DFT results

[LAK on r2SCAN geometries] amorphous ternary oxide containing indium and zinc in a mole ratio of 1 to 5, O atom (bonded to 4 Zn; 3.84 Å from the defect) at an O vacancy holding one H (charge +1; as H on metal; the missing O was bonded to 2 In and 2 Zn; nearest metals Zn at 2.0 Å, In at 2.2 Å, Zn at 2.3 Å, In at 2.4 Å and In at 2.8 Å) (remark: such values missed their lab check; a learned potential made the glass): quadrupole coupling C_Q of ¹⁷O = 1.99 MHz
[LAK on r2SCAN geometries] amorphous ternary oxide containing gallium and zinc in a mole ratio of 1 to 1, O atom (bonded to 1 Ga and 2 Zn; 3.15 Å from the defect) at an O vacancy (charge 0; the missing O was bonded to 3 Ga; nearest metals Ga at 1.6 Å, Ga at 1.7 Å, Ga at 2.4 Å, Zn at 3.0 Å and Zn at 3.4 Å) (remark: such values missed their lab check; a learned potential made the glass): quadrupole coupling C_Q of ¹⁷O = 4.58 MHz
[LAK on r2SCAN geometries] amorphous 3:2:1 indium-gallium-zinc oxide, O atom (bonded to 2 In, 1 Ga and 1 Zn; 3.54 Å from the defect) at an O vacancy (charge 0; the missing O was bonded to 2 In, 1 Ga and 1 Zn; nearest metals In at 1.7 Å, Ga at 1.8 Å, Zn at 2.2 Å, In at 2.4 Å and In at 3.4 Å) (remark: such values missed their lab check; a learned potential made the glass): quadrupole coupling C_Q of ¹⁷O = 2.56 MHz
[r2SCAN meta-GGA] amorphous ternary oxide containing indium and gallium in a mole ratio of 1 to 5, O atom (bonded to 1 In and 2 Ga; to 1 In and 3 Ga without the defect; 2.86 Å from the defect) at interstitial H (charge +1; as a hydroxyl; nearest metals Ga at 2.3 Å, Ga at 2.5 Å, Ga at 2.7 Å, In at 2.9 Å and In at 3.1 Å) (remark: such values missed their lab check; a learned potential made the glass): quadrupole coupling C_Q of ¹⁷O = 5.07 MHz, field-gradient asymmetry η = 0.77
[r2SCAN meta-GGA] amorphous In-Ga-Zn oxide (In:Ga:Zn = 5:1:3), O atom (bonded to 4 In; 2.78 Å from the defect) (the lower in coupling of 2 such) at an O vacancy (charge 0; the missing O was bonded to 4 In; nearest metals In at 1.8 Å, In at 1.9 Å, In at 1.9 Å, In at 3.6 Å and In at 3.7 Å) (remark: such values missed their lab check; a learned potential made the glass): quadrupole coupling C_Q of ¹⁷O = -2.70 MHz, field-gradient asymmetry η = 0.85
[LAK on r2SCAN geometries] amorphous ternary oxide containing indium and zinc in a mole ratio of 1 to 3, O atom (bonded to 1 In and 3 Zn; 2.73 Å from the defect) at an O vacancy holding two H (charge 0; as two H on metals; the missing O was bonded to 1 In and 3 Zn; nearest metals In at 2.0 Å, Zn at 2.1 Å, Zn at 2.1 Å, Zn at 2.3 Å and In at 3.3 Å) (remark: such values missed their lab check; a learned potential made the glass): quadrupole coupling C_Q of ¹⁷O = -1.46 MHz
[LAK on r2SCAN geometries] amorphous ternary oxide containing indium and zinc in a mole ratio of 5 to 1, O atom (bonded to 3 In and 1 Zn; 3.54 Å from the defect) at an O vacancy holding two H (charge 0; as two H on metals; the missing O was bonded to 3 In; nearest metals In at 2.0 Å, In at 2.1 Å, In at 2.2 Å, In at 3.3 Å and Zn at 3.3 Å) (remark: such values missed their lab check; a learned potential made the glass): quadrupole coupling C_Q of ¹⁷O = -1.82 MHz
[LAK on r2SCAN geometries] amorphous 1:4:1 indium-gallium-zinc oxide, O atom (bonded to 1 In and 2 Ga; 2.70 Å from the defect) at an O vacancy (charge 0; the missing O was bonded to 1 In, 1 Ga and 1 Zn; nearest metals In at 2.3 Å, Zn at 2.3 Å, Ga at 2.6 Å, Ga at 2.6 Å and Zn at 3.2 Å) (remark: such values missed their lab check; a learned potential made the glass; it may ionize in a larger cell; includes a lasting rearrangement of the glass): quadrupole coupling C_Q of ¹⁷O = 4.46 MHz
[HSE06 on r2SCAN geometries] amorphous 4:2:3 indium-gallium-zinc oxide, O atom (bonded to 3 In and 1 Zn; 3.73 Å from the defect) at an O vacancy with one H 3.5 Å away (charge -1; as H on metal; the missing O was bonded to 3 In and 1 Zn; the metals nearest to the vacant site are In at 1.9 Å, In at 2.2 Å, In at 2.2 Å, In at 2.4 Å and Zn at 2.9 Å) (remark: such values missed their lab check; a learned potential made the glass; it may ionize in a larger cell; metals trap two of the electrons, and in HSE06 such forms are almost never as stable as charge +1): quadrupole coupling C_Q of ¹⁷O = -1.85 MHz
[r2SCAN meta-GGA] amorphous In-Zn oxide (In:Zn = 2:1), O atom (bonded to 2 In and 2 Zn; 3.14 Å from the defect) at an O vacancy with one H 3.3 Å away (charge -1; as H on metal; the missing O was bonded to 3 In and 1 Zn; the metals nearest to the vacant site are In at 1.8 Å, In at 1.9 Å, In at 2.0 Å, In at 3.4 Å and In at 3.5 Å) (remark: such values missed their lab check; a learned potential made the glass; metals trap two of the electrons, and in HSE06 such forms are almost never as stable as charge +1; the sign means little, as η is near 1): quadrupole coupling C_Q of ¹⁷O = 2.10 MHz, field-gradient asymmetry η = 0.90
[HSE06 on r2SCAN geometries] amorphous ternary oxide containing indium and zinc in a mole ratio of 1 to 2, O atom (bonded to 2 In and 2 Zn; 3.83 Å from the defect) at interstitial H (charge +1; as a hydroxyl; nearest metals In at 2.5 Å, In at 2.5 Å, In at 2.6 Å, In at 2.7 Å and In at 3.5 Å) (remark: such values missed their lab check; a learned potential made the glass; includes a lasting rearrangement of the glass; the sign means little, as η is near 1): quadrupole coupling C_Q of ¹⁷O = 3.10 MHz
[LAK on r2SCAN geometries] amorphous In-Ga oxide (In:Ga = 1:2), O atom (bonded to 1 In and 2 Ga; 2.49 Å from the defect) at interstitial H (charge -1; as a hydroxyl; nearest metals Ga at 2.5 Å, Ga at 2.6 Å, In at 2.7 Å, In at 3.2 Å and Ga at 3.2 Å) (remark: such values missed their lab check; a learned potential made the glass; metals trap two of the electrons, and in HSE06 such forms are almost never as stable as charge +1): quadrupole coupling C_Q of ¹⁷O = 4.74 MHz
[r2SCAN meta-GGA] amorphous ternary oxide containing gallium and zinc in a mole ratio of 2 to 1, O atom (bonded to 3 Ga; 3.93 Å from the defect) at an O vacancy (charge +2; the missing O was bonded to 2 Ga and 1 Zn; nearest metals Zn at 1.9 Å, Ga at 1.9 Å, Ga at 3.0 Å, Zn at 3.3 Å and Ga at 3.5 Å) (remark: such values missed their lab check; a learned potential made the glass): quadrupole coupling C_Q of ¹⁷O = 5.06 MHz, field-gradient asymmetry η = 0.57
[HSE06 on r2SCAN geometries] amorphous ternary oxide containing gallium and zinc in a mole ratio of 5 to 1, O atom (bonded to 2 Ga and 2 Zn; 2.85 Å from the defect) at an O vacancy with one H 2.9 Å away (charge -1; as H on metal; the missing O was bonded to 3 Ga; the metals nearest to the vacant site are Ga at 1.5 Å, Ga at 1.6 Å, Ga at 2.1 Å, Ga at 3.1 Å and Ga at 3.5 Å) (remark: such values missed their lab check; a learned potential made the glass; metals trap two of the electrons): quadrupole coupling C_Q of ¹⁷O = 3.01 MHz
[r2SCAN with semicore states] amorphous 10:1:1 indium-gallium-zinc oxide, O atom (bonded to 3 In and 1 Ga at 1.95 to 2.20 Å), defect-free, quenched sample 6 (remark: such values missed their lab check; a learned potential made the glass): quadrupole coupling C_Q of ¹⁷O = 3.48 MHz
[LAK on r2SCAN geometries] amorphous 2:1:3 indium-gallium-zinc oxide, O atom (bonded to 2 In and 2 Zn at 1.96 to 2.31 Å), defect-free, quenched sample 7 (remark: such values missed their lab check; a learned potential made the glass): quadrupole coupling C_Q of ¹⁷O = 1.43 MHz
[HSE06 on r2SCAN geometries] amorphous ternary oxide containing gallium and zinc in a mole ratio of 1 to 2, O atom (bonded to 1 Ga and 2 Zn; 2.82 Å from the defect) at an O vacancy (charge 0; the missing O was bonded to 1 Ga and 2 Zn; nearest metals Zn at 1.6 Å, Zn at 1.6 Å, Ga at 1.6 Å, Zn at 3.3 Å and Zn at 3.4 Å) (remark: such values missed their lab check; a learned potential made the glass): quadrupole coupling C_Q of ¹⁷O = 4.77 MHz
[r2SCAN meta-GGA] reduced-density amorphous InGaZnO4 (ρ = 5.24 g cm⁻³), O atom (bonded to 1 In, 1 Ga and 1 Zn; 2.97 Å from the defect) at an O vacancy with one H 2.8 Å away (charge -1; as H on metal; the missing O was bonded to 2 Ga and 2 Zn; the metals nearest to the vacant site are Ga at 1.5 Å, Ga at 1.6 Å, Zn at 2.5 Å, Zn at 2.8 Å and Ga at 3.6 Å) (remark: such values missed their lab check; a learned potential made the glass; metals trap two of the electrons, and in HSE06 such forms are almost never as stable as charge +1): quadrupole coupling C_Q of ¹⁷O = 4.51 MHz, field-gradient asymmetry η = 0.35
[r2SCAN with semicore states] amorphous In2O3, O atom (bonded to 4 In at 2.10 to 2.54 Å), defect-free, quenched sample 5 (remark: such values missed their lab check; a learned potential made the glass): quadrupole coupling C_Q of ¹⁷O = 3.32 MHz
[r2SCAN with semicore states] amorphous 2:3:1 indium-gallium-zinc oxide, O atom (bonded to 1 In and 2 Ga at 1.85 to 2.19 Å), defect-free, quenched sample 3 (remark: such values missed their lab check; a learned potential made the glass): quadrupole coupling C_Q of ¹⁷O = 5.78 MHz
[LAK on r2SCAN geometries] amorphous 2:1:2 indium-gallium-zinc oxide, O atom (bonded to 1 In, 1 Ga and 1 Zn at 1.80 to 2.05 Å), defect-free, quenched sample 7 (remark: such values missed their lab check; a learned potential made the glass): quadrupole coupling C_Q of ¹⁷O = 4.54 MHz
[r2SCAN with semicore states] amorphous In-Ga-Zn oxide (In:Ga:Zn = 3:1:1), O atom (bonded to 3 In and 1 Zn at 2.10 to 2.23 Å), defect-free, quenched sample 8 (remark: such values missed their lab check; a learned potential made the glass): quadrupole coupling C_Q of ¹⁷O = -2.60 MHz
[LAK on r2SCAN geometries] amorphous 5:1:6 indium-gallium-zinc oxide, O atom (bonded to 2 In and 2 Zn; 3.72 Å from the defect) at an O vacancy (charge +2; the missing O was bonded to 2 In and 1 Ga; nearest metals Ga at 1.8 Å, In at 2.4 Å, In at 2.6 Å, Zn at 3.2 Å and In at 3.5 Å) (remark: such values missed their lab check; a learned potential made the glass): quadrupole coupling C_Q of ¹⁷O = 4.30 MHz
[r2SCAN meta-GGA] amorphous In-Ga oxide (In:Ga = 2:1), O atom (bonded to 3 In and 1 Ga; 3.38 Å from the defect) at interstitial H (charge -1; as a hydroxyl; nearest metals In at 2.1 Å, In at 2.4 Å, In at 2.4 Å, In at 2.7 Å and In at 2.8 Å) (remark: such values missed their lab check; a learned potential made the glass; the structure isn't a minimum in HSE06; it may ionize in a larger cell; metals trap two of the electrons, and in HSE06 such forms are almost never as stable as charge +1): quadrupole coupling C_Q of ¹⁷O = 2.64 MHz, field-gradient asymmetry η = 0.69
[LAK on r2SCAN geometries] amorphous Ga-Zn oxide (Ga:Zn = 1:5), O atom (bonded to 4 Zn; 3.75 Å from the defect) at an O vacancy with one H 2.5 Å away (charge -1; as H on metal; the missing O was bonded to 1 Ga and 3 Zn; the metals nearest to the vacant site are Ga at 1.6 Å, Zn at 1.6 Å, Zn at 1.7 Å, Zn at 2.5 Å and Ga at 3.2 Å) (remark: such values missed their lab check; a learned potential made the glass; metals trap two of the electrons, and in HSE06 such forms are almost never as stable as charge +1): quadrupole coupling C_Q of ¹⁷O = 2.61 MHz
[LAK on r2SCAN geometries] amorphous In-Ga-Zn oxide (In:Ga:Zn = 3:1:2), O atom (bonded to 2 In and 1 Ga; 3.26 Å from the defect) at an O vacancy holding one H (charge -1; as H on metal; the missing O was bonded to 1 In and 2 Zn; nearest metals Zn at 1.8 Å, Zn at 2.0 Å, In at 2.1 Å, In at 3.3 Å and Ga at 3.4 Å) (remark: such values missed their lab check; a learned potential made the glass; it may ionize in a larger cell; metals trap two of the electrons, and in HSE06 such forms are almost never as stable as charge +1): quadrupole coupling C_Q of ¹⁷O = 4.46 MHz
[LAK on r2SCAN geometries] amorphous In-Ga-Zn oxide (In:Ga:Zn = 1:3:6), O atom (bonded to 1 In and 3 Zn; 3.61 Å from the defect) at an O vacancy holding one H (charge -1; as H on metal; the missing O was bonded to 1 Ga and 3 Zn; nearest metals Ga at 1.8 Å, Zn at 2.0 Å, Zn at 2.0 Å, Zn at 2.6 Å and In at 3.3 Å) (remark: such values missed their lab check; a learned potential made the glass; it may ionize in a larger cell; metals trap two of the electrons, and in HSE06 such forms are almost never as stable as charge +1): quadrupole coupling C_Q of ¹⁷O = -2.54 MHz
[r2SCAN meta-GGA] amorphous Ga2O3, O atom (bonded to 3 Ga; 3.88 Å from the defect) at an O vacancy holding two H (charge +2; as one H on metal and a hydroxyl; the missing O was bonded to 3 Ga; nearest metals Ga at 1.7 Å, Ga at 2.1 Å, Ga at 2.9 Å, Ga at 3.3 Å and Ga at 3.4 Å) (remark: such values missed their lab check; a learned potential made the glass): quadrupole coupling C_Q of ¹⁷O = 5.45 MHz, field-gradient asymmetry η = 0.54
[HSE06 on r2SCAN geometries] amorphous In-Zn oxide (In:Zn = 1:1), O atom (bonded to 3 In and 1 Zn; 3.32 Å from the defect) at interstitial H (charge +1; as a hydroxyl; nearest metals In at 2.6 Å, In at 2.7 Å, In at 2.7 Å, In at 2.8 Å and In at 2.9 Å) (remark: such values missed their lab check; a learned potential made the glass): quadrupole coupling C_Q of ¹⁷O = -2.14 MHz
[r2SCAN meta-GGA] amorphous In-Ga oxide (In:Ga = 1:1), O atom (bonded to 1 In and 2 Ga; 3.97 Å from the defect) at interstitial H (charge -1; as H on metal; nearest metals In at 1.8 Å, In at 2.2 Å, In at 2.5 Å, Ga at 3.0 Å and Ga at 3.2 Å) (remark: such values missed their lab check; a learned potential made the glass; usually not the lowest form at this charge): quadrupole coupling C_Q of ¹⁷O = 4.12 MHz, field-gradient asymmetry η = 0.44
[r2SCAN meta-GGA] amorphous 1:3:2 indium-gallium-zinc oxide, O atom (bonded to 1 In and 2 Ga; 3.26 Å from the defect) at an O vacancy holding one H (charge +1; as H on metal; the missing O was bonded to 3 Ga; nearest metals Ga at 1.8 Å, Ga at 1.8 Å, Ga at 3.3 Å, Ga at 3.4 Å and Ga at 3.4 Å) (remark: such values missed their lab check; a learned potential made the glass): quadrupole coupling C_Q of ¹⁷O = 5.51 MHz, field-gradient asymmetry η = 0.68
[r2SCAN meta-GGA] amorphous 1:1:2 indium-gallium-zinc oxide, O atom (neighbours Zn at 1.92 Å (which has 4 O), Zn at 1.96 Å (3 O), Zn at 1.98 Å (3 O), In at 2.20 Å (5 O); 2.82 Å from the defect) at an O vacancy holding two H (charge 0; as two H on metals; the missing O was bonded to 1 Ga and 2 Zn; nearest metals Ga at 1.9 Å, Zn at 1.9 Å, Zn at 2.1 Å, Zn at 3.1 Å and Ga at 3.3 Å) (remark: such values missed their lab check; a learned potential made the glass): quadrupole coupling C_Q of ¹⁷O = -2.78 MHz, field-gradient asymmetry η = 0.46